| Compound | Symmetry | Functional | Volume [Å³/atom] |
|---|---|---|---|
| spinel ZnGa₂O₄ | #227 | DFT-PBEsol | 10.4 |